DFT results

formula, system, functional, remark, energy of the unreacted molecule adjacent to the bond vs. the isolated molecule and guest-free glass [eV]
amorphous SiCN:H dielectric whose H atomic fraction is 39% (represented by Si₃₆N₂₂C₂₈H₅₄), "reaction Si-H + H2S → Si-SH + H2 of one molecule with one Si-H bond, at one 1.49 Å bond picked as typical, with the attacked Si bonded to H at 1.49, N at 1.73, N at 1.78 and C at 1.95 Å, and the leaving H to 1 Si", PBE0-D3(BJ) on r2SCAN+rVV10 geometries, not checked against measurements; the glass is a bond-switching model, -0.51